r2SCAN on HSE06 geometries run on 4H-SiC, As-on-Si substitution complexed with interstitial C, 4H polytype, charge 0, spin 1/2, on the hexagonal site of Si, about Cs symmetry, nucleus: C with 4 Si at 1.85 to 1.89 Å, 3.72 Å from the atom with the most spin, mean of 2 alike finished: integrated spin magnetization in the atom's Voronoi volume = 0.024 electrons